DFT results

formula	space group	case	theory	remark	E_vac − E_CBM [eV]
Ba2GeS4(010) surface	Pnma	S termination above Ba2GeS2, from the bulk band edges	r2SCAN+rVV10	-	3.2
Ag3AsSe3	R3c	(11-20) surface, ending in Se over half a plane of As and Ag, from the bulk band edges	DFT-HSE06	-	3.6
orthorhombic LaScO3	Pnma	(001) surface, ending in 2 O over O, from the bulk band edges	DFT-r2SCAN	-	1.4
NaNd3GeS7(10-10) surface	P63	half a plane of Na termination above S, from the bulk band edges	DFT-r2SCAN	4f levels left out	1.9
BaVN2(021) surface	Cmce	Ba termination above N, from the bulk band edges	DFT-r2SCAN	-	1.9
Cu4CdZnSn2S8(110) surface	P-42m	half a plane of Cu4S4 termination above CdZnSn2S4, from the bulk band edges	DFT-HSE06	-	4.6
Cu2In2SeS3(20-1) surface	C2	S termination above In, from the bulk band edges	DFT-HSE06	-	4.8
NdOCl	P4/nmm	(103) surface, ending in Cl over NdO, from the bulk band edges	DFT-r2SCAN	4f levels left out	1.4
BaCaV2O7(101) surface	Pnma	half a plane of O termination above O, VO, O, BaVO2, half a plane of O and O, from the bulk band edges	DFT-HSE06	-	4.4
ScVPt2Sn2	Pmn21	(001) surface, ending in Pt over ScVSn2, from the bulk band edges	DFT-r2SCAN	-	3.9
Zn3BeSe4(001) surface	I-42m	half a plane of Zn termination above 2 Se, from the bulk band edges	DFT-HSE06	-	2.9
RbHgSbSe3(001) surface	P21/c	Hg termination above Se, from the bulk band edges	r2SCAN+rVV10	-	3.2
beta-K2CrO4(010) surface	-	O termination above K2CrO2, from the bulk band edges	DFT-HSE06	-	3.1
EuCuTeF	P4/nmm	(102) surface, ending in CuF over Te, from the bulk band edges	DFT-r2SCAN	-	2.2
BaCuSeF(102) surface	P4/nmm	CuF termination above Ba, from the bulk band edges	DFT-HSE06	-	1.4
C12H24Br2FeN24O6(1-10) surface	P-1	H (out of 3 H) termination above BrO, 2 H (out of 3 H) and H, from the bulk band edges	DFT-HSE06	-	4.0
α-P3N5(20-1) surface	C2/c	half a plane of P termination above P and N, from the bulk band edges	DFT-r2SCAN	-	2.4
BaSrTi2O6(100) surface	P4/mmm	BaSrO2 termination above Ti2O4, from the bulk band edges	DFT-HSE06	-	0.7
Cu2Al2SeS3	C2	(001) surface, ending in Cu over Se, from the bulk band edges	DFT-HSE06	-	3.1
beta-CoSO4(110) surface	-	O termination above O, from the bulk band edges	r2SCAN+U	-	4.4
BaGa2O3S(010) surface	Imm2	Ba2S2 termination above 2 O, from the bulk band edges	DFT-r2SCAN	-	2.1
CdIn4As4Se	R3m	(11-20) surface, ending in CdIn4As4Se over CdIn4As4Se, from the bulk band edges	r2SCAN+rVV10	-	5.0
Co2IrO6	P42/mnm	(001) surface, ending in CoO2 over IrO2, from the bulk band edges	r2SCAN+U	-	5.5
BPS4(001) surface	I222	2 S termination above BP, from the bulk band edges	DFT-HSE06	-	3.5